rhombohedral BaZnInSn in R3m / SCAN (remark: doubtful: it includes the strain energy of another functional's geometry) / E_form: -0.41 eV atom⁻¹